compound  method  remark  result
cubic HfRu (110) covered by cubic LuMg (110)  r²SCAN+rVV10  -  work of separation 3.23 J/m²; shortest distance across 2.82 Å; contact potential -0.583 eV
SiO₂ (001) [P4₁2₁2] covered by hexagonal Mg (0001)  r²SCAN+rVV10  -  shortest distance across 1.97 Å
PbFCl-type NdSF (001) covered by trigonal La₂O₂S (011̄1)  r²SCAN+rVV10  -  work of separation 1.03 J/m²; shortest distance across 2.38 Å; interface dipole -1.53 eV
interface between Zn (0001) and LiNbO₃ (112̄0) (lithium niobate type)  r²SCAN+rVV10  -  spacing 2.40 Å
rhombohedral NaTlO₂ (101̄4) covered by hexagonal TaS₂ (0001)  r²SCAN+rVV10  this method failed a lab check: work of separation  work of separation 0.414 J/m²
Fm-3m Au(110) on Fd-3m MgAl2O4(110)  r²SCAN+rVV10 with HSE06 band edges  this method failed a lab check: a barrier's change between two metals on one substrate  electron barrier 3.99 eV; hole barrier 3.28 eV
AlₓGa₁₋ₓP (x = 0.6875)/AlₓGa₁₋ₓP (x = 0.5625) heterostructure, coherently strained to (110)-oriented GaP  HSE06 with spin–orbit coupling  -  electron barrier from the first layer into the second 0.0735 eV; hole barrier from the first layer into the second -0.0709 eV; theoretical first layer's gap 2.19 eV; theoretical second layer's gap 2.20 eV
hexagonal AlB₂ (0001) covered by hexagonal YSi₂ (101̄1)  r²SCAN+rVV10  -  work of separation 2.15 J/m²; shortest distance across 2.03 Å; contact potential -1.88 eV
cubic AlSb (110) covered by tetragonal WSi₂ (101)  r²SCAN+rVV10  -  shortest distance across 2.50 Å; interface dipole 0.980 eV
rhombohedral Ba₃Nb₂O₈ (011̄5)/monoclinic Ga₂O₃ (100) stack  r²SCAN+rVV10 with HSE06 band edges  -  valence offset (film less substrate) -0.0642 eV; conduction offset (film less substrate) 1.96 eV
trigonal SnSe₂ (0001) covered by rhombohedral GeTe (112̄0)  r²SCAN+rVV10  -  work of separation 0.314 J/m²; shortest distance across 3.15 Å; interface dipole -0.818 eV
ZrSi₂/InAlAs₂ (001) stack  r²SCAN with HSE06 band edges  this method failed a lab check: a barrier's change between two contacts on one III–V crystal; this method failed a lab check: a barrier's change between two nitrides or other such compounds on Si or Ge  electron barrier 0.433 eV; hole barrier 0.927 eV
a-Al₀.₉Nd₀.₁O₀.₉₁N₀.₃₉ on GaN  r²SCAN with hybrid band edges  a learned potential made the glass; this method failed a lab check: barrier for electrons; 4f levels left out  electron barrier 1.85 eV
P63/mmc NbSe2(0001) on P-3m1 Ge2As2Te5(0001)  r²SCAN+rVV10  this method failed a lab check: work of separation  work of separation 0.369 J/m²
cubic BAs (110)/tetragonal Cu₂CdSiTe₄ (110) stack  r²SCAN+rVV10 with HSE06 band edges  -  valence offset (film less substrate) -0.216 eV; conduction offset (film less substrate) 0.399 eV
ZrNCl monolayer in contact with Td-MoTe₂  r²SCAN+rVV10 with HSE06 band edges  this method failed a lab check: a barrier's change between two contacts, against spectra  electron barrier 0.286 eV; hole barrier 2.60 eV
cubic NaBr (100)/hexagonal BN (0001) stack  r²SCAN+rVV10 with HSE06 band edges  -  valence offset (film less substrate) -0.0545 eV; conduction offset (film less substrate) -0.234 eV
tetragonal InGaSb₂ (112) [zincblende (110)] covered by rhombohedral Y₂C (0001)  r²SCAN+rVV10  -  shortest distance across 2.88 Å; interface dipole -0.310 eV
cubic KBr (110) covered by orthorhombic TiSi (001)  r²SCAN+rVV10  this method failed a lab check: work of separation  work of separation 0.680 J/m²
ZnTe/AlₓGa₁₋ₓSb (x = 0.75) heterostructure, coherently strained to (110)-oriented ZnTe  HSE06 with spin–orbit coupling  -  hole barrier from the first layer into the second -0.582 eV; theoretical first layer's gap 1.99 eV; theoretical second layer's gap 1.29 eV
orthorhombic Ca₂SnO₄ (010) covered by fcc Cu (111)  r²SCAN+rVV10  -  shortest distance across 1.94 Å; interface dipole -0.228 eV
rhombohedral BaTiO₃ (112̄0) covered by tetragonal BaSrTi₂O₆ (100) [perovskite (110)]  r²SCAN+rVV10  -  work of separation 2.82 J/m²; shortest distance across 2.09 Å; interface dipole -0.125 eV
ilmenite-type CaSnO₃ (011̄2)/orthorhombic AlInN₂ (100) [wurtzite (11-20)] stack, coincidence cell 2  r²SCAN+rVV10 with HSE06 band edges  -  valence offset (film less substrate) -1.93 eV; conduction offset (film less substrate) 0.362 eV
rhombohedral LiCoO₂ (101̄4) covered by orthorhombic AlInN₂ (100) [wurtzite (11-20)]  r²SCAN+rVV10  -  work of separation 2.18 J/m²; shortest distance across 1.86 Å; interface dipole 0.981 eV
Fm-3m Ag(100) on Pm-3m KMgF3(100)  r²SCAN+rVV10  -  shortest distance across 2.69 Å; interface dipole 0.788 eV
β-(InₓGa₁₋ₓ)₂O₃ (x = 0.25)/β-AlₓIn₁₋ₓGaO₃ (x = 0.5) heterostructure, coherently strained to (010)-oriented β-Al₀.₅In₀.₅GaO₃  a dielectric-dependent hybrid with spin–orbit coupling  -  electron barrier from the first layer into the second 0.376 eV; theoretical first layer's gap 4.44 eV; theoretical second layer's gap 4.68 eV
B in Cu at 600 K  DFT (r2SCAN)  -  free energy of segregation to grain boundaries -1.45 eV; segregation energy at the deepest site -1.69 eV; volume added per dissolved atom 10.3 Å³
cubic Mg₂Ge (110) covered by cubic CdSe (110)  r²SCAN+rVV10  -  work of separation 1.39 J/m²; shortest distance across 2.63 Å; interface dipole 0.430 eV
GaSb/Hg0.375Cd0.5Mg0.125Se on GaSb(110)  HSE06 with spin–orbit coupling  -  hole barrier from the first layer into the second 1.22 eV; theoretical first layer's gap 0.593 eV; theoretical second layer's gap 0.923 eV
layered perovskite Ca₃Ti₂O₇ (100) covered by cubic YMg (100)  r²SCAN+rVV10  -  shortest distance across 2.13 Å; interface dipole 1.49 eV
a-AlO₁.₀₉N₀.₂₇ on GaN  r²SCAN with hybrid band edges  a learned potential made the glass  hole barrier 0.592 eV
rhombohedral MoS₂ (0001) covered by trigonal CaZn₂P₂ (0001)  r²SCAN+rVV10  -  work of separation 0.381 J/m²; shortest distance across 2.80 Å; interface dipole 0.0972 eV